First-principles data

PBEsol+DMFT predicts that NbVAg₈ (space group Cmmm) has a largest lasting moment of a d shell in the paramagnet of 1.053 μB, a largest instantaneous moment of a d shell of 2.257 μB and a mass enhancement of the quasiparticles of 1.475. PBEsol+DMFT predicts that ScTiRe₄ (space group F4̄3m) has a largest lasting moment of a d shell in the paramagnet of 0.135 μB, a largest instantaneous moment of a d shell of 1.596 μB and a mass enhancement of the quasiparticles of 1.038. PBEsol+DMFT predicts that Mn2C (space group I4/mcm) has a largest lasting moment of a d shell in the paramagnet of 1.060 μB, a largest instantaneous moment of a d shell of 2.273 μB and a mass enhancement of the quasiparticles of 2.349. PBEsol+DMFT predicts that Zr3NiO (space group Cmcm) (+0.75% biaxial strain in the (010) plane) has a largest lasting moment of a d shell in the paramagnet of 0.040 μB, a largest instantaneous moment of a d shell of 1.058 μB and a mass enhancement of the quasiparticles of 1.057. PBEsol+DMFT predicts that Sc₂NiZnSi₂ (space group Pmm2) has a largest lasting moment of a d shell in the paramagnet of 0.040 μB, a largest instantaneous moment of a d shell of 0.986 μB and a mass enhancement of the quasiparticles of 1.056. PBEsol+DMFT predicts that ReFePt (space group P3m1) (remark: not the ground state) has a largest lasting moment of a d shell in the paramagnet of 0.969 μB, a largest instantaneous moment of a d shell of 2.075 μB and a mass enhancement of the quasiparticles of 1.802. PBEsol+DMFT predicts that NiCu₂In (space group P4/mmm) has a largest lasting moment of a d shell in the paramagnet of 0.077 μB, a largest instantaneous moment of a d shell of 0.951 μB and a mass enhancement of the quasiparticles of 1.236. PBEsol+DMFT gives PdCoO₂ delafossite (uniaxial strain ∥ [0001]: +1%) a largest lasting moment of a d shell in the paramagnet of 0.060 μB, a largest instantaneous moment of a d shell of 1.034 μB and a mass enhancement of the quasiparticles of 1.238.